Computed values

With r2SCAN shifted to the HSE06 gap + spin-orbit coupling, we obtain for Cs3SrPb2F9 (P-3m1) a RI (long-wavelength limit) of 1.63, a high-frequency relative permittivity of 2.64, a real refractive index (589 nm) of 1.65, a long-wavelength Δn of 0.000, a refractive-index anisotropy at 589 nm of 0.000 and an Abbe's number of 31.
Calculations on CaMnO48P12Ti8 (R-3, rhombohedral) with r2SCAN+U shifted to the HSE06 gap yield a RI (long-wavelength limit) of 1.82, a high-frequency relative permittivity of 3.31, a real refractive index (589 nm) of 1.87, a long-wavelength Δn of 0.002, a refractive-index anisotropy at 589 nm of 0.004 and an Abbe's number of 23.
Calculations on ordered SnSe0.5S1.5 (Pm, monoclinic) with r2SCAN+rVV10 shifted to the HSE06 gap yield a RI (long-wavelength limit) of 2.75, a high-frequency relative permittivity of 7.57, a real refractive index (589 nm) of 3.05, a long-wavelength Δn of 0.120, a refractive-index anisotropy at 589 nm of 0.088 and a direct-transition absorption onset at α = 1 × 10⁴ cm⁻¹ of 2.32 eV.
With r2SCAN+rVV10 shifted to the HSE06 gap, we obtain for Ho3S8Tl3U (R-3m, rhombohedral) a RI (long-wavelength limit) of 2.36, a high-frequency relative permittivity of 5.55, a real refractive index (589 nm) of 2.47, a long-wavelength Δn of 0.013, a refractive-index anisotropy at 589 nm of 0.048 and a direct-transition absorption onset at α = 1 × 10⁴ cm⁻¹ of 2.40 eV.
With r2SCAN shifted to the HSE06 gap, we obtain for NaBaP3O6N3H3 (C2/m) a RI (long-wavelength limit) of 1.66, a high-frequency relative permittivity of 2.75, a real refractive index (589 nm) of 1.67, a long-wavelength Δn of 0.034, a refractive-index anisotropy at 589 nm of 0.035 and an Abbe's number of 69.
With r2SCAN+rVV10 shifted to the HSE06 gap, we obtain for AlCl6InPb (P312, trigonal) a RI (long-wavelength limit) of 1.92, a high-frequency relative permittivity of 3.69, a real refractive index (589 nm) of 1.98, a long-wavelength Δn of 0.067, a refractive-index anisotropy at 589 nm of 0.075 and an Abbe's number of 20.
Calculations on MoO8V2 (Cmm2, orthorhombic) with r2SCAN+rVV10 shifted to the HSE06 gap yield a RI (long-wavelength limit) of 2.38, a high-frequency relative permittivity of 5.68, a real refractive index (589 nm) of 2.54, a long-wavelength Δn of 0.175, a refractive-index anisotropy at 589 nm of 0.273 and a direct-transition absorption onset at α = 1 × 10⁴ cm⁻¹ of 3.05 eV.
With r2SCAN shifted to the HSE06 gap, we obtain for In6O12Te (R-3, rhombohedral) a RI (long-wavelength limit) of 2.00, a high-frequency relative permittivity of 3.98, a real refractive index (589 nm) of 2.05, a long-wavelength Δn of 0.019, a refractive-index anisotropy at 589 nm of 0.018 and an Abbe's number of 24.
With r2SCAN shifted to the HSE06 gap, we obtain for As2BaO8Zn2 (P2_1/c, monoclinic) a RI (long-wavelength limit) of 1.67, a high-frequency relative permittivity of 2.79, a real refractive index (589 nm) of 1.69, a long-wavelength Δn of 0.010, a refractive-index anisotropy at 589 nm of 0.010 and an Abbe's number of 50.
With r2SCAN+rVV10 shifted to the HSE06 gap, we obtain for C6H15N3O10P2 (P2_1, monoclinic) a RI (long-wavelength limit) of 1.60, a high-frequency relative permittivity of 2.55, a real refractive index (589 nm) of 1.61, a long-wavelength Δn of 0.151, a refractive-index anisotropy at 589 nm of 0.161 and an Abbe's number of 55.
Calculations on Ba2S3 (Cm, monoclinic) with r2SCAN+rVV10 shifted to the HSE06 gap yield a RI (long-wavelength limit) of 2.18, a high-frequency relative permittivity of 4.74, a real refractive index (589 nm) of 2.30, a long-wavelength Δn of 0.277, a refractive-index anisotropy at 589 nm of 0.382 and an Abbe's number of 12.
With r2SCAN shifted to the HSE06 gap, we obtain for AcN4SrTc (P2_1/m, monoclinic) a RI (long-wavelength limit) of 2.43, a high-frequency relative permittivity of 5.89, a real refractive index (589 nm) of 2.57, a long-wavelength Δn of 0.137, a refractive-index anisotropy at 589 nm of 0.165 and an Abbe's number of 12.
Calculations on SrGa2B2O7 (Cmcm) with r2SCAN shifted to the HSE06 gap yield a RI (long-wavelength limit) of 1.70, a high-frequency relative permittivity of 2.88, a real refractive index (589 nm) of 1.71, a long-wavelength Δn of 0.064, a refractive-index anisotropy at 589 nm of 0.066 and an Abbe's number of 62.
With r2SCAN+rVV10 shifted to the HSE06 gap, we obtain for K4Na2SbAs (P-6m2) a RI (long-wavelength limit) of 2.55, a high-frequency relative permittivity of 6.51, a real refractive index (589 nm) of 3.27, a long-wavelength Δn of 0.050, a refractive-index anisotropy at 589 nm of 0.002 and a direct-transition absorption onset at α = 1 × 10⁴ cm⁻¹ of 1.05 eV.
With r2SCAN shifted to the HSE06 gap + spin-orbit coupling, we obtain for Na3NpO4(OH)2·6H2O (C2/c, monoclinic) a RI (long-wavelength limit) of 1.63, a high-frequency relative permittivity of 2.65, a real refractive index (589 nm) of 1.66, a long-wavelength Δn of 0.129, a refractive-index anisotropy at 589 nm of 0.143 and an Abbe's number of 31.
Calculations on ordered CuGa0.5Al0.5O2 (P-3m1, trigonal) with r2SCAN shifted to the HSE06 gap yield a RI (long-wavelength limit) of 2.15, a high-frequency relative permittivity of 4.63, a real refractive index (589 nm) of 2.24, a long-wavelength Δn of 0.253, a refractive-index anisotropy at 589 nm of 0.325 and an Abbe's number of 17.